Calculated properties

Al2AsSb [R3m, No. 160] by PBEsol -> volume per atom 26 Å³ per atom
SrPd2SnP [I4mm, No. 107] by HSE06 -> calculated energy gap 0.0 eV
HfAu3 [R-3m] by PBEsol -> volume per atom 18 Å³ per atom
ZrNi4Ag [F-43m, No. 216], ε_biax = -1.2% in the (001) plane by PBEsol -> calculated energy gap 0.0 eV
Al5P3As2 [R3m] by LDA (remark: doubtful: it includes the strain energy of another functional's geometry) -> ΔHf -0.5 eV/atom
PbBr3 [C2/m, No. 12], strained +2.25% in shear between [100] and [010] by r2SCAN+rVV10+SOC -> calculated energy gap 2.0 eV
ZrSn2S6 [R-3] by rVV10 -> bulk modulus B 35 GPa
Mg2Sc2Ni [Fmmm, No. 69] by SOGGA11 -> volume per atom 22 Å³ per atom
RuWO5 [Amm2, No. 38] by HSE06 -> calculated energy gap 0.0 eV
AuZn3 [Pm-3m, No. 221] by MS-PBEl -> calculated energy gap 0.0 eV; vs experiment: AuZn3 (primitive cubic, Pm-3n): band gap 0 eV (a metal, no gap)
Y2MnRe3Al4C2 [Fmmm] by r2SCAN -> volume per atom 16 Å³ per atom
fergusonite LuNbO4 [C2/c], +2% biaxial strain in the (001) plane by PBEsol0+SOC (remark: without LO-TO splitting) -> top zone-centre optical mode 829 1/cm
TaPd [P4/mmm, No. 123] by LDA (remark: without LO-TO splitting) -> top zone-centre optical mode 188 1/cm
TaNbGe [Fmmm, No. 69], ε_[001] = +2%, uniaxial by r2SCAN -> d_max from Ta to its first coordination shell 3.362 Å, mean ε_trans -0.579 %
Nb2Ni [I4/mcm, No. 140] by PET-OMat-S (machine-learned potential) -> G_VRH 58.35 GPa, E_VRH 158.5 GPa, single-crystal elastic constant C11 261.2 GPa, single-crystal elastic constant C12 152.5 GPa, single-crystal elastic constant C13 139.6 GPa, single-crystal elastic constant C33 289.2 GPa
MgCdPb2N4 [I-4, No. 82] by HSE06 (remark: doubtful: the gap is so narrow that the bands may be inverted) -> hole conductivity effective mass (directional harmonic mean) 0.104 mₑ